Computed values

Task: estimate the GGA-PBEsol result for monoclinic (P21/c) ZrO2 with N on 1.56% of the anion sites and F on 1.56% of the anion sites (stress-free, Zr32O62NF cell) (remark: not checked against measurements).
Answer: shortest edge of the pseudocubic cell 5.138 Å, middle edge of the pseudocubic cell 5.208 Å and longest edge of the pseudocubic cell 5.304 Å

Task: estimate the GGA-PBEsol result for Si-doped antipolar orthorhombic ZrO2 (Pbca, 12.5% cation substitution, dopants filling neighboring cation planes one after another, planes normal to the polar-phase b axis) (stress-free, Zr28Si4O64 cell) (remark: not checked against measurements).
Answer: shortest edge of the pseudocubic cell 4.965 Å, middle edge of the pseudocubic cell 5.084 Å and longest edge of the pseudocubic cell 5.196 Å

Task: estimate the r2SCAN+rVV10 result for the polar Pca2₁ phase of Hf0.5Zr0.5O2 with 6.25 cat.% Sc and compensating vacancies on 1.56% of O sites (clamped to the polar phase's (111) plane at +3% biaxial strain, in its own lowest orientation, one quasi-random Hf15Zr15Sc2O63 cell) (remark: not checked against measurements).
Answer: shortest edge of the pseudocubic cell 5.101 Å, middle edge of the pseudocubic cell 5.124 Å and longest edge of the pseudocubic cell 5.307 Å

Q: What does LDA give for Ga/Nb co-substituted ZrO2 (monoclinic, P21/c) with cation fractions of 12.5% and 12.5%, respectively (stress-free, one quasi-random Zr24Ga4Nb4O64 cell) (remark: not checked against measurements)?
A: The shortest edge of the pseudocubic cell is 5.035 Å, the middle edge of the pseudocubic cell is 5.092 Å and the longest edge of the pseudocubic cell is 5.245 Å.

Task: estimate the GGA-PBEsol result for cerium-doped HfO2 in the polar Pca2_1 phase, Ce on 6.25% of cation sites (clamped to the polar phase's (001) plane at 0% biaxial strain, in its own lowest orientation, one quasi-random Hf30Ce2O64 cell) (remark: not checked against measurements).
Answer: shortest edge of the pseudocubic cell 5.045 Å, middle edge of the pseudocubic cell 5.071 Å and longest edge of the pseudocubic cell 5.247 Å

Task: estimate the GGA-PBEsol result for antipolar orthorhombic (Pbca) ZrO2 with Ti on 6.25% of the cation sites (clamped to the polar phase's (001) plane at +1% biaxial strain, in its own lowest orientation, one quasi-random Zr30Ti2O64 cell) (remark: not checked against measurements).
Answer: shortest edge of the pseudocubic cell 4.960 Å, middle edge of the pseudocubic cell 5.080 Å and longest edge of the pseudocubic cell 5.301 Å

Task: estimate the GGA-PBEsol result for tetragonal P42/nmc ZrO2 with Sc substituting 3.12% of the cation sites and Cl substituting 1.56% of the anion sites (stress-free, one quasi-random Zr31ScO63Cl cell) (remark: not checked against measurements).
Answer: shortest edge of the pseudocubic cell 5.092 Å, middle edge of the pseudocubic cell 5.092 Å and longest edge of the pseudocubic cell 5.225 Å

Task: estimate the r²SCAN result for antipolar orthorhombic HfO2 (space group Pbca) in which aluminum and titanium substitute for 12.5% and 6.25% of the cations, respectively, and 3.12% of the oxygen sites are left empty to compensate (stress-free, one quasi-random Hf26Al4Ti2O62 cell) (remark: not checked against measurements).
Answer: shortest edge of the pseudocubic cell 4.957 Å, middle edge of the pseudocubic cell 5.020 Å and longest edge of the pseudocubic cell 5.160 Å

Task: estimate the r²SCAN result for tetragonal (P42/nmc) ZrO2:Y with Y at a cation-site fraction of 12.5% and compensating V_O at an O-site fraction of 3.12% (clamped to the polar phase's (111) plane at -2% biaxial strain, in its own lowest orientation, one quasi-random Zr28Y4O62 cell) (remark: not checked against measurements; the tetragonal cell is distorted, and is tetragonal only on average).
Answer: shortest edge of the pseudocubic cell 5.136 Å, middle edge of the pseudocubic cell 5.137 Å and longest edge of the pseudocubic cell 5.143 Å

Task: estimate the HSE result for tetragonal (P42/nmc) HfO2 with Si on 9.38% of the cation sites (stress-free, one quasi-random Hf29Si3O64 cell) (remark: not checked against measurements; the tetragonal cell is distorted, and is tetragonal only on average).
Answer: shortest edge of the pseudocubic cell 5.021 Å, middle edge of the pseudocubic cell 5.028 Å and longest edge of the pseudocubic cell 5.237 Å

Q: What does r2SCAN+rVV10 give for 6.25 cat.% Al-doped tetragonal (P42/nmc) HfO2 with charge-compensating vacancies on 1.56% of the oxygen sites and the dopants filling consecutive cation planes perpendicular to the c axis of the polar phase (stress-free, Hf30Al2O63 cell) (remark: not checked against measurements; the tetragonal cell is distorted, and is tetragonal only on average)?
A: The shortest edge of the pseudocubic cell is 5.042 Å, the middle edge of the pseudocubic cell is 5.065 Å and the longest edge of the pseudocubic cell is 5.152 Å.

Q: What does GGA-PBEsol give for the polar Pca2₁ phase of Hf0.5Zr0.5O2 with 3.12 cat.% Mg and compensating vacancies on 1.56% of O sites (clamped to the polar phase's (111) plane at -1% biaxial strain, in its own lowest orientation, one quasi-random Zr16Hf15MgO63 cell) (remark: not checked against measurements)?
A: The shortest edge of the pseudocubic cell is 5.024 Å, the middle edge of the pseudocubic cell is 5.050 Å and the longest edge of the pseudocubic cell is 5.212 Å.

Task: estimate the LDA result for monoclinic ZrO2 (space group P21/c) in which yttrium substitutes for 6.25% of the cations, filling one by one consecutive cation layers normal to b of the polar phase, and 1.56% of the oxygen sites are left empty to compensate (stress-free, Zr30Y2O63 cell) (remark: not checked against measurements).
Answer: shortest edge of the pseudocubic cell 5.107 Å, middle edge of the pseudocubic cell 5.189 Å and longest edge of the pseudocubic cell 5.259 Å

Q: What does r²SCAN give for P21/c HfO2 with 12.5% of the cations replaced by Sc, charge-balanced by O vacancies at 3.12% site concentration (stress-free, one quasi-random Hf28Sc4O62 cell) (remark: not checked against measurements)?
A: The shortest edge of the pseudocubic cell is 5.132 Å, the middle edge of the pseudocubic cell is 5.164 Å and the longest edge of the pseudocubic cell is 5.291 Å.

Task: estimate the GGA-PBEsol result for Ce:Hf0.5Zr0.5O2 in the antipolar Pbca phase, 6.25 cation% Ce (clamped to the polar phase's (001) plane at -2% biaxial strain, in its own lowest orientation, one quasi-random Hf15Zr15Ce2O64 cell) (remark: not checked against measurements).
Answer: shortest edge of the pseudocubic cell 4.960 Å, middle edge of the pseudocubic cell 5.155 Å and longest edge of the pseudocubic cell 5.258 Å

Task: estimate the r²SCAN result for monoclinic (P21/c) HfO2 with Cr on 18.8% of the cation sites and compensating vacancies on 4.69% of the O sites (stress-free, one quasi-random Hf26Cr6O61 cell) (remark: not checked against measurements).
Answer: shortest edge of the pseudocubic cell 5.092 Å, middle edge of the pseudocubic cell 5.123 Å and longest edge of the pseudocubic cell 5.266 Å